DFT results

We ran r2SCAN+rVV10 on La$_{2}$FeS$_{4}$ (space group Pbam) and found that its total magnetic moment per atom is 0.00 Bohr magnetons per atom.
When Ti$_{4}$MnIn$_{3}$ (space group P4/mmm) is calculated with DFT-r2SCAN, the total magnetic moment per atom is 0.11 Bohr magnetons per atom.
When Ti7V6N13 (space group R-3) is calculated with DFT-r2SCAN, the total magnetic moment per atom is 0.00 Bohr magnetons per atom.
When BiCu3O4 (space group P21/c) is calculated with r2SCAN+rVV10, the total magnetic moment per atom is 0.00 Bohr magnetons per atom.
When SrIn$_{2}$ZrN$_{4}$ (space group P3m1) is calculated with DFT-r2SCAN, the total magnetic moment per atom is 0.00 Bohr magnetons per atom.
When TaCoSi2 (space group P4/nmm) is calculated with DFT-r2SCAN, the total magnetic moment per atom is 0.00 Bohr magnetons per atom.
When BaMnTaO$_{5}$ (space group C2/m) is calculated with r2SCAN+U (remark: the magnetic order is undecided), the total magnetic moment per atom is 0.25 Bohr magnetons per atom.
We ran DFT-r2SCAN on Mo$_{2}$PdCu (space group P4mm) and found that its total magnetic moment per atom is 0.00 Bohr magnetons per atom.
When Au$_{2}$RuO$_{3}$ (space group Pm) is calculated with DFT-r2SCAN, the total magnetic moment per atom is 0.04 Bohr magnetons per atom.
We ran DFT-r2SCAN on Er2Fe14Co3 (space group P63/mmc) (remark: 4f moments left out) and found that its total magnetic moment per atom is 2.17 Bohr magnetons per atom.
We ran r2SCAN+rVV10 on ScPtGe$_{2}$As$_{5}$ (space group P2$_{1}$/m) and found that its total magnetic moment per atom is 0.00 Bohr magnetons per atom.
We ran DFT-r2SCAN on manganese ditelluride (MnTe$_{2}$) (space group Pnnm) and found that its total magnetic moment per atom is 0.00 Bohr magnetons per atom.
We ran r2SCAN+U on Mn$_{3}$Fe$_{9}$O$_{16}$ (space group Cm) and found that its total magnetic moment per atom is 0.75 Bohr magnetons per atom.
We ran DFT-r2SCAN on La$_{6}$NbNi (space group Pmmn) (remark: the magnetic order is undecided) and found that its total magnetic moment per atom is 0.05 Bohr magnetons per atom.
When Fe$_{2}$HfSe$_{4}$ (space group C2/m) is calculated with r2SCAN+rVV10, the total magnetic moment per atom is 0.00 Bohr magnetons per atom.
We ran r2SCAN+U on CuPtO2 (space group Cmme) and found that its total magnetic moment per atom is 0.00 Bohr magnetons per atom.
When AuPSe$_{4}$ (space group P$\bar{1}$) is calculated with rev-vdW-DF2, the total magnetic moment per atom is 0.00 Bohr magnetons per atom.